Calculated properties

Task: estimate the r²SCAN result for cobalt atom replacing ruthenium at the Σ3 [1-10](112) symmetric tilt grain boundary in RuAl of CsCl type (site of lowest segregation energy, one solute atom per 0.87 nm²) (remark: the host has moments that may be an artifact).
Answer: nearest Ru neighbour distance from the Co solute 2.49 Å, nearest Al neighbour distance from the Co solute 2.53 Å, net Bader charge of the Co solute -0.68 e, Hirshfeld magnetic moment of the cobalt solute 1.36 μB and volume of the Voronoi polyhedron around the Co solute 13.5 Å³